{"compound": "Al5P2As3", "space_group": "C2", "method": "GGA-PBEsol", "polycrystalline longitudinal elastic wave velocity vl [km/s]": 6.462, "shear sound speed (polycrystalline) [km/s]": 3.617, "Debye temperature from elastic constants [K]": 428.8}